DFT results

perovskite SrTiO3 with 1 Bi for Sr and 1 Li for Sr in 4 formula units (lowest arrangement found, stress-free, space group Pm, pseudocubic axes a ≤ b ≤ c) was studied in PBEsol on r2SCAN+rVV10 geometries (remark: not checked against measurements), where its mean Bi Born charge Z* parallel to a equals 4.45 e, its average Born effective charge of Bi along the b axis equals 4.69 e, its Born effective charge along c averaged over all Bi ions equals 4.71 e, its mean Ti Born charge Z* parallel to a equals 6.44 e, its average Born effective charge of Ti along the b axis equals 6.30 e and its Born effective charge along c averaged over all Ti ions equals 5.44 e.
Within PBEsol on r2SCAN+rVV10 geometries, perovskite BiAlO3 (stress-free, space group R3c, pseudocubic axes a ≤ b ≤ c) (remark: not checked against measurements) is found to have a mean Bi Born charge Z* parallel to a of 4.99 e, an average Born effective charge of Bi along the b axis of 4.99 e, a Born effective charge along c averaged over all Bi ions of 4.99 e, a mean Al Born charge Z* parallel to a of 2.99 e, an average Born effective charge of Al along the b axis of 2.99 e and a Born effective charge along c averaged over all Al ions of 2.99 e.